Simulation summary

HSE06 gives monoclinic Pb3GeSi14C2 (space group Pm, no. 6) a calculated band-gap energy of 0.00 eV. TASK predicts that the (001) surface of VW2Si6 (space group C222) (12.9 Å film) has a calculated band-gap energy of 0.00 eV. HISS gives the (100) surface plane of tetragonal RhPdAs (space group P4/nmm, no. 129) (9.6 Å slab) a calculated band-gap energy of 0.00 eV. r²SCAN gives the (10-10) surface of Mg3Ir2CuIn3 (space group P-62m) (19.8 Å film) a calculated band-gap energy of 0.00 eV.